First-principles data

crystal, space group, method, result
SrPtO3, P6_3cm, HSE, theoretical bandgap energy 3.6 eV
Ag2Ir3Te9, Cmcm, r²SCAN, ρ_calc 8.87 g/cm3; E_hull (compound itself excluded from the hull) 172 meV per atom; atomisation energy per atom 3.49 eV/atom; density of states at the Fermi energy 0.50 per eV per atom